First-principles data

A sheet of Au2BrI in P42cm (1 layer) was studied in HISS (remark: doubtful), where its electron affinity χ equals 2.60 eV.

A (100)-oriented surface of Pb4SSe4Sn in C2/m (film thickness 12.3 Å) was studied in MS-PBEl, where its electron affinity χ equals 3.68 eV.

Within r2SCAN, a (101)-oriented surface of Lu2MoO6 in I-42m (film thickness 15.4 Å) is found to have an electron affinity χ of 3.32 eV.

A (001)-oriented surface of CdGa2GeO6 in C2/c (film thickness 10.5 Å) was studied in vdW-DF2, where its electron affinity χ equals 5.95 eV.

A (11-20)-oriented surface of AlHSiSr in P3m1 (film thickness 4.2 Å) was studied in r²SCAN+D3(BJ), where its electron affinity χ equals 3.12 eV.

The (11-20) surface of InNiO3 in R3c (7.8 Å film) was studied in HSE06, where its electron affinity χ equals 6.12 eV.

Within v2-sregTM, the (100) surface of BaCrO4 in Cmcm (7.7 Å film) is found to have an electron affinity χ of 4.23 eV.

Within PBEsol+D3(BJ), a (11-20)-oriented surface of CdHg2S5Zn2 in R3m (film thickness 4.0 Å) is found to have an electron affinity χ of 3.64 eV.

Within r²SCAN+SOC, a (010)-oriented surface of CuNiS3Sb in P212121 (film thickness 3.7 Å) is found to have an electron affinity χ of 5.12 eV.

A 2D sheet of Br2Hg in P-3m1 (2-layer slab) was studied in LDA, where its electron affinity χ equals 5.35 eV.

When AsIn (F-43m) is measured, the electron affinity is 4.9 eV (300 K). Within WC, a (001)-oriented surface of AsIn in P42/mnm (film thickness 6.5 Å) is found to have an electron affinity χ of 4.72 eV.

Within PBEsol, the (10-11) surface of CaSnO3 in R-3 (18.2 Å film) is found to have an electron affinity χ of 2.93 eV.